Computed values

LiZnGe (lithium zinc germanide) (P-6m2, #187) was studied in r2SCAN, where its D_calc equals 4.99 g/cm³, its energy relative to competing phases equals -8 meV atom⁻¹, its energy of cohesion equals 2.58 eV per atom and its DOS at EF equals 0.15 per eV per atom. ScTiO3 (R-3) (no spin) was studied in r2SCAN, where its D_calc equals 4.25 g/cm³, its energy of cohesion equals 6.87 eV per atom and its DOS at EF equals 0.807 per eV per atom.